## O_i at the 52.2° Σ75 (3 -4 0)/(2 -11 10) asymmetric GB in RuAl (CsCl type), MLIP stability rank 1/127 (rank 1 most stable), solute coverage 0.75 atoms/nm²
DFT (r2SCAN) results
remark: not checked against measurements
energy change on segregation from the most stable site in bulk RuAl (negative for binding): -1.89 eV